DFT (r2SCAN) gives As4Sc5Se in Immm a B0 of 91 GPa.

RPBE gives a (0001)-oriented surface of PbPt2Te in P-6m2 a H adsorption energy (RPBE) of -0.03 eV.

DFT (r2SCAN) gives CuFe2Pd6 in P-31m a magnetic moment per atom of 0.92 Bohr magnetons per atom.

r2SCAN+rVV10 gives BiCs4NbO3Rb in Pnnm a formation energy of -1.57 eV/atom.